1. a-InGaZnO (In:Ga:Zn = 1:2:1) with one O atom replaced by F, O site originally coordinated by two Ga at 1.85 and 1.86 Å and one In at 2.22 Å: r2SCAN (remark: a learned potential made the glass; not checked against measurements; one site in one model; in a larger cell the conduction band may take its electrons) transition level (+/−) below E_c -0.80 eV
2. a-InGaZnO (In:Ga:Zn = 10:1:1) with one O atom replaced by N, on a fourfold-coordinated O site with In neighbors at 2.15, 2.15, 2.21 and 2.21 Å in the defect-free host: DD-PBE0 (remark: a learned potential made the glass; not checked against measurements, and a related check on crystals missed; one site in one model) transition level (+/−) below E_c 1.30 eV, transition level (+/−) above E_v 1.47 eV